First-principles data

Within DFT-r2SCAN, the recoil ejection of AlF2 from the surface of fluorinated α-Al2O3(0001), with 5.1 terminal F and 5.1 bridging F per nm² (kick along the outward normal to the group AlF2 as a whole with ligands that it shared with its neighbours, which has 2 Al-O and 2 F-Al bonds to the surface and whose Al lies 1.61 Å below the highest atom, 1.37 nm² cell at 0 K) (remark: not checked against measurements) is found to have a frozen-atom removal energy (to take neutral AlF2 far away with every atom frozen) of 10.96 eV.
Within RPBE on r2SCAN geometries, the recoil ejection of MgF4 from the surface of initially bare MgO(100), then modified (O replaced by 2 F: 11.4 per nm²) (kick along the outward normal to the group MgF4 as a whole with ligands that it shared with its neighbours, which has 1 Mg-F and 7 F-Mg bonds to the surface and whose Mg lies 0.45 Å below the highest atom, 1.41 nm² cell at 0 K) (remark: not checked against measurements; may be of another electronic state than r2SCAN's) is found to have a frozen-atom removal energy (to take neutral MgF4 far away with every atom frozen) of 15.98 eV.